Computed values

hexagonal CaLa3 in No. 187, on the lattice of CaY3 by HSE12s (remark: doubtful) -> mean carrier speed at the Fermi energy 2.299 10⁵ m/s
Nb3Zn in Pm-3m by GGA-PBEsol (remark: doubtful) -> mean carrier speed at the Fermi energy 3.603 10⁵ m/s
cubic Ir3Rh in No. 221 by LDA+SOC (remark: doubtful) -> mean carrier speed at the Fermi energy 5.321 10⁵ m/s
cubic Al2RuPd in No. 225, on the lattice of Hf2RuPd by r²SCAN (remark: doubtful) -> mean carrier speed at the Fermi energy 4.289 10⁵ m/s